{"formula": "Ir7NiTa4", "sg": "C2/m", "case": "-2% (001) biaxial strain", "xc": "PET-OMat-S (machine-learned potential)", "lowest q = 0 optical phonon frequency ν_opt (minus sign if imaginary) [cm-1]": 56.65}
{"formula": "Hg2Mg3SSe4", "sg": "R3m", "xc": "r²SCAN", "lowest q = 0 optical phonon frequency ν_opt (minus sign if imaginary) [cm-1]": 17.69}